At the r2SCAN meta-GGA level, a Zn atom (bonded to 4 O; 3.59 Å from the defect) at an O vacancy (charge 0; the missing O was bonded to 2 In and 2 Zn; nearest metals In at 1.2 Å, Zn at 2.0 Å, In at 2.5 Å, Zn at 2.7 Å and Zn at 3.6 Å) in a-InZnO (In:Zn = 1:5) (remark: not checked against measurements; a learned potential made the glass; with the core hole its sign may differ) shows an initial-state Zn 1s binding-energy shift (relative to its element's mean in the defect-free film) of 0.26 eV and an initial-state Zn 1s binding-energy shift (relative to the same atom without the defect) of 0.03 eV. According to r2SCAN meta-GGA, a Zn atom (bonded to 4 O; 2.92 Å from the defect) at an O vacancy holding one H (charge +1; as H on metal; the missing O was bonded to 2 In, 1 Ga and 1 Zn; nearest metals In at 2.0 Å, In at 2.1 Å, Ga at 2.7 Å, Zn at 2.9 Å and Zn at 3.0 Å) in a-InGaZnO (In:Ga:Zn = 3:2:1) (remark: not checked against measurements; a learned potential made the glass; without the cell's charged background, about 0.2 eV higher per unit of positive charge; with the core hole its sign may differ) has an initial-state Zn 1s binding-energy shift (relative to its element's mean in the defect-free film) of 0.01 eV and an initial-state Zn 1s binding-energy shift (relative to the same atom without the defect) of 0.15 eV. According to r2SCAN meta-GGA, a Zn atom (neighbours O at 1.92, 2.11 and 2.14 Å; H at 1.57 Å; nearest metal Ga at 2.85 Å; 1.57 Å from the defect) at an O vacancy holding one H (charge -1; as H on metal; the missing O was bonded to 1 Ga and 2 Zn; nearest metals Zn at 1.5 Å, Zn at 2.1 Å, Ga at 2.7 Å, Ga at 2.9 Å and Ga at 3.4 Å) in amorphous Ga-Zn oxide (Ga:Zn = 1:1) (remark: not checked against measurements; a learned potential made the glass; metals trap two of the electrons; without the cell's charged background, about 0.2 eV higher per unit of positive charge; with the core hole its sign may differ) has an initial-state Zn 1s binding-energy shift (relative to its element's mean in the defect-free film) of 0.63 eV and an initial-state Zn 1s binding-energy shift (relative to the same atom without the defect) of 0.46 eV. At the r2SCAN meta-GGA level, a Zn atom (bonded to 3 O and 1 H; to 4 O without the defect; 1.76 Å from the defect) at an O vacancy holding one H (charge +1; as H on metal; the missing O was bonded to 1 Ga and 3 Zn; nearest metals Ga at 1.8 Å, Zn at 2.1 Å, Zn at 2.6 Å, Zn at 2.8 Å and Ga at 3.2 Å) in a-GaZnO (Ga:Zn = 1:5) (remark: not checked against measurements; a learned potential made the glass; without the cell's charged background, about 0.2 eV higher per unit of positive charge; with the core hole its sign may differ) shows an initial-state Zn 1s binding-energy shift (relative to its element's mean in the defect-free film) of 0.76 eV and an initial-state Zn 1s binding-energy shift (relative to the same atom without the defect) of 0.93 eV. According to r2SCAN meta-GGA, a Zn atom (neighbours O at 2.00, 2.02 and 2.08 Å; H at 1.62 Å; nearest metal Zn at 2.68 Å; 1.62 Å from the defect) at an O vacancy with one H 3.0 Å away (charge -1; as H on metal; the missing O was bonded to 1 In and 3 Zn; the metals nearest to the vacant site are Zn at 1.4 Å, Zn at 1.5 Å, In at 2.1 Å, Zn at 2.5 Å and Zn at 3.2 Å) in amorphous In-Zn oxide (In:Zn = 1:3) (remark: not checked against measurements; a learned potential made the glass; it may ionize in a larger cell; metals trap two of the electrons, and in HSE06 such forms are almost never as stable as charge +1; without the cell's charged background, about 0.2 eV higher per unit of positive charge; with the core hole its sign may differ) has an initial-state Zn 1s binding-energy shift (relative to its element's mean in the defect-free film) of 0.58 eV and an initial-state Zn 1s binding-energy shift (relative to the same atom without the defect) of 0.05 eV. According to r2SCAN meta-GGA, a Zn atom (bonded to 4 O; 3.92 Å from the defect) at an O vacancy (charge +2; the missing O was bonded to 1 In, 1 Ga and 2 Zn; nearest metals Zn at 2.2 Å, Zn at 2.4 Å, Ga at 2.5 Å, In at 2.6 Å and Ga at 3.5 Å) in InGaZnO4 in the amorphous state (remark: not checked against measurements; a learned potential made the glass; without the cell's charged background, about 0.2 eV higher per unit of positive charge; with the core hole its sign may differ) has an initial-state Zn 1s binding-energy shift (relative to its element's mean in the defect-free film) of 0.29 eV and an initial-state Zn 1s binding-energy shift (relative to the same atom without the defect) of -0.01 eV. According to r2SCAN meta-GGA, a Zn atom (bonded to 3 O; to 4 O without the defect; 1.85 Å from the defect) at an O vacancy with one H 3.9 Å away (charge -1; as H on metal; the missing O was bonded to 1 Ga and 3 Zn; the metals nearest to the vacant site are Zn at 1.5 Å, Zn at 1.6 Å, Zn at 1.8 Å, Zn at 2.0 Å and Zn at 3.3 Å) in a-GaZnO (Ga:Zn = 1:2) (remark: not checked against measurements; a learned potential made the glass; metals trap two of the electrons, and in HSE06 such forms are almost never as stable as charge +1; without the cell's charged background, about 0.2 eV higher per unit of positive charge; with the core hole its sign may differ) has an initial-state Zn 1s binding-energy shift (relative to its element's mean in the defect-free film) of 0.55 eV and an initial-state Zn 1s binding-energy shift (relative to the same atom without the defect) of 0.80 eV. At the r2SCAN meta-GGA level, a Zn atom (bonded to 4 O; 2.50 Å from the defect) at interstitial H (charge +1; as a hydroxyl; nearest metals Zn at 2.5 Å, Zn at 2.5 Å, Zn at 2.6 Å, In at 2.7 Å and In at 3.2 Å) in amorphous In-Ga-Zn oxide (In:Ga:Zn = 2:1:3) (remark: not checked against measurements; a learned potential made the glass; includes a lasting rearrangement of the glass; without the cell's charged background, about 0.2 eV higher per unit of positive charge; with the core hole its sign may differ) shows an initial-state Zn 1s binding-energy shift (relative to its element's mean in the defect-free film) of 0.28 eV and an initial-state Zn 1s binding-energy shift (relative to the same atom without the defect) of 0.09 eV. According to r2SCAN meta-GGA, a Zn atom (bonded to 4 O; to 5 O without the defect; 3.78 Å from the defect) at interstitial H (charge +1; as a hydroxyl; nearest metals Zn at 2.4 Å, Zn at 2.6 Å, In at 2.7 Å, In at 2.9 Å and In at 2.9 Å) in a-InZnO (In:Zn = 2:1) (remark: not checked against measurements; a learned potential made the glass; without the cell's charged background, about 0.2 eV higher per unit of positive charge; with the core hole its sign may differ) has an initial-state Zn 1s binding-energy shift (relative to its element's mean in the defect-free film) of -0.22 eV and an initial-state Zn 1s binding-energy shift (relative to the same atom without the defect) of 0.27 eV. According to r2SCAN meta-GGA, a Zn atom (bonded to 6 O; 3.80 Å from the defect) at an O vacancy holding one H (charge +1; as H on metal; the missing O was bonded to 1 In and 3 Zn; nearest metals Zn at 2.0 Å, In at 2.2 Å, Zn at 2.3 Å, In at 3.0 Å and Zn at 3.1 Å) in a-InZnO (In:Zn = 1:1) (remark: not checked against measurements; a learned potential made the glass; includes a lasting rearrangement of the glass; without the cell's charged background, about 0.2 eV higher per unit of positive charge; with the core hole its sign may differ) has an initial-state Zn 1s binding-energy shift (relative to its element's mean in the defect-free film) of -0.47 eV and an initial-state Zn 1s binding-energy shift (relative to the same atom without the defect) of 0.03 eV. At the r2SCAN meta-GGA level, a Zn atom (bonded to 4 O; 2.56 Å from the defect) at interstitial H (charge -1; as a hydroxyl; nearest metals Zn at 2.5 Å, Zn at 2.6 Å, Zn at 2.6 Å, Zn at 2.6 Å and In at 2.7 Å) in a-InGaZnO (In:Ga:Zn = 1:1:2) (remark: not checked against measurements; a learned potential made the glass; it may ionize in a larger cell; metals trap two of the electrons, and in HSE06 such forms are almost never as stable as charge +1; includes a lasting rearrangement of the glass; without the cell's charged background, about 0.2 eV higher per unit of positive charge; with the core hole its sign may differ) shows an initial-state Zn 1s binding-energy shift (relative to its element's mean in the defect-free film) of 0.16 eV and an initial-state Zn 1s binding-energy shift (relative to the same atom without the defect) of 0.16 eV. According to r2SCAN meta-GGA, a Zn atom (bonded to 4 O; 3.93 Å from the defect) at an O vacancy (charge 0; the missing O was bonded to 2 In and 2 Zn; nearest metals Zn at 1.6 Å, Zn at 1.8 Å, In at 1.8 Å, In at 2.5 Å and Zn at 3.7 Å) in amorphous In-Ga-Zn oxide (In:Ga:Zn = 3:1:1) (remark: not checked against measurements; a learned potential made the glass; with the core hole its sign may differ) has an initial-state Zn 1s binding-energy shift (relative to its element's mean in the defect-free film) of 0.05 eV and an initial-state Zn 1s binding-energy shift (relative to the same atom without the defect) of 0.12 eV. According to r2SCAN meta-GGA, a Zn atom (neighbours O at 1.91, 2.18, 2.34 and 2.38 Å; H at 1.72 Å; nearest metal Ga at 2.97 Å; 1.72 Å from the defect) at an O vacancy holding one H (charge -1; as H on metal; the missing O was bonded to 1 In, 1 Ga and 1 Zn; nearest metals Zn at 2.2 Å, Ga at 2.2 Å, In at 2.5 Å, Ga at 2.8 Å and Zn at 3.1 Å) in a-InGaZnO (In:Ga:Zn = 1:4:1) (remark: not checked against measurements; a learned potential made the glass; it may ionize in a larger cell; metals trap two of the electrons, and in HSE06 such forms are almost never as stable as charge +1; without the cell's charged background, about 0.2 eV higher per unit of positive charge; with the core hole its sign may differ) has an initial-state Zn 1s binding-energy shift (relative to its element's mean in the defect-free film) of 0.89 eV and an initial-state Zn 1s binding-energy shift (relative to the same atom without the defect) of 0.40 eV. At the r2SCAN meta-GGA level, a Zn atom (bonded to 4 O; 2.85 Å from the defect) at interstitial H (charge +1; as a hydroxyl; nearest metals Zn at 2.4 Å, Zn at 2.4 Å, Zn at 2.6 Å, Ga at 2.8 Å and Zn at 2.8 Å) in a-InGaZnO (In:Ga:Zn = 1:3:6) (remark: not checked against measurements; a learned potential made the glass; includes a lasting rearrangement of the glass; without the cell's charged background, about 0.2 eV higher per unit of positive charge; with the core hole its sign may differ) shows an initial-state Zn 1s binding-energy shift (relative to its element's mean in the defect-free film) of 0.05 eV and an initial-state Zn 1s binding-energy shift (relative to the same atom without the defect) of 0.35 eV. According to r2SCAN meta-GGA, a Zn atom (neighbours O at 1.89, 1.98, 1.99 and 1.99 Å; nearest metal In at 3.03 Å) in a-InGaZnO (In:Ga:Zn = 10:1:1) (defect-free, melt-quenched sample 7) (remark: not checked against measurements; a learned potential made the glass) has an initial-state Zn 1s binding-energy shift (relative to its element's mean in the defect-free film) of 0.34 eV. According to r2SCAN meta-GGA, a Zn atom (bonded to 3 O and 1 H; to 5 O without the defect; 1.93 Å from the defect) at an O vacancy holding two H (charge 0; as two H on metals; the missing O was bonded to 2 Ga and 2 Zn; nearest metals Ga at 2.2 Å, Ga at 2.4 Å, Zn at 2.5 Å, Zn at 2.6 Å and Ga at 3.6 Å) in a-GaZnO (Ga:Zn = 2:1) (remark: not checked against measurements; a learned potential made the glass; with the core hole its sign may differ) has an initial-state Zn 1s binding-energy shift (relative to its element's mean in the defect-free film) of 0.89 eV and an initial-state Zn 1s binding-energy shift (relative to the same atom without the defect) of 0.69 eV.